Simulation summary

Compound  System  Functional  Remark  Reaction enthalpy ΔH at T = 298 K [eV]
the reaction MoO2(acac)2(g) + 2 SiH4(g) → Mo(s) + 2 Hacac(g) + 2 SiO(g) + 3 H2(g)  Hacac: acetylacetone (enol), acac: acetylacetonate  ωB97M(2) with measured sublimation enthalpies  the same calculation in ωB97M-V missed its lab check  2.47
reaction Ru(CH3)Cp(CO)2(g) + 14 N2O(g) → Ru(s) + 8 CO2(g) + 4 H2(g) + 14 N2(g)  -  ωB97M-V with measured sublimation enthalpies  this method missed its lab check  -43.23
the reaction 2 MoOCl4(g) + 7/6 Si3H8(g) → MoSi2(s) + MoO2Cl2(g) + 3/2 SiCl4(g) + 14/3 H2(g)  -  ωB97M(2) with measured sublimation enthalpies and rev-vdW-DF2's formation energy of the solid  the same calculation in ωB97M-V missed its lab check  -7.50
reaction Ni(CH2CHCH2)Cp(g) + Si2H6(g) → NiSi2(s) + 4 C2H2(g) + 4 H2(g)  -  CCSD(T) with measured sublimation enthalpies and rev-vdW-DF2's formation energy of the solid  -  5.67
reaction TiCl4(g) + 7/2 [AlI3]2(g) + 13/2 H2(g) → Al3Ti(s) + 4 AlClI2(g) + 13 HI(g)  -  ωB97M(2) with measured sublimation enthalpies and rev-vdW-DF2's formation energy of the solid  the same calculation in ωB97M-V missed its lab check  14.58
reaction IrCl(CO)3(g) + 3/2 HCHO(g) → Ir(s) + 9/2 CO(g) + H2(g) + HCl(g)  -  ωB97M-V with measured sublimation enthalpies  this method missed its lab check  1.08
reaction Ni(CH2CHCH2)2(g) → Ni(s) + 3 C2H2(g) + 2 H2(g)  -  ωB97M(2) with measured sublimation enthalpies  the same calculation in ωB97M-V missed its lab check  6.44
reaction Rh(acac)(cod)(g) + 3/4 AlH3(N(CH3)3)(g) → Rh(s) + 3/4 AlH3(g) + CH2CO(g) + 23/4 C2H4(g) + 3/4 HCN(g) + CO(g)  acac: acetylacetonate, cod: 1,5-cyclooctadiene  CCSD(T) with measured sublimation enthalpies  -  6.58